First-principles data

R-3m SrCN2(01-12) on P63/mmc MoTe2(0001); r2SCAN+rVV10; separation work 0.343 J/m²; smallest cross-interface atomic separation 3.44 Å; interface dipole potential -0.339 eV
Ta<sub>5</sub>Ge<sub>3</sub>(110) on GaF<sub>3</sub>(01-12); r2SCAN+rVV10 (remark: this method failed a lab check: work of separation); separation work 1.69 J/m²